Computed values

| formula | symmetry | system | method | result |
|---|---|---|---|---|
| CoNiB | Ima2 | - | BLYP | total magnetic moment per atom 0.3 μ_B/atom |
| LiBSe2 | P3m1 | -1.5% (0001) biaxial strain | LDA | εzz (z normal to the (0001) plane) 0.588 % |
| GeSi3 | P3m1 | +1.2% (0001) biaxial strain | RPBE | average volume per atom 22 Å3/atom |
| Fe4CoNi | Pm | - | MEAM (force field) | average volume per atom 12 Å3/atom |
| ZrHfSi2 | Pmmm | lattice fixed to that of ZrTiSi2 | PBE | electronic density of states near the Fermi level (within about 0.2 eV) 0.405 states/eV per atom; average band velocity magnitude at EF 5.420 10⁵ m/s |
| VRuSi | F-43m | - | MACE-MPA-0 (machine-learned potential) | formation energy from the elements -0.4 eV per atom |
| PbZrO3 | I4/m | - | PBE | directional harmonic mean hole mass ⟨1/mh*⟩⁻¹ 1.164 m₀ |
| SnSi2 | P3m1 | - | LDA | average volume per atom 24 Å3/atom |